Q: What does PBEsol give for Ni2ZrLaGe2 (space group P-3m1)?
A: The elastic constant C33 is 159.5 GPa, the elastic constant C44 is 58.83 GPa, the direction-averaged ωp is 3.318 eV, the in-plane Drude plasma frequency is 3.181 eV, the c-axis Drude plasma frequency is 3.575 eV and the ρ × λ (directional average) is 17.17 10⁻¹⁶ Ω m².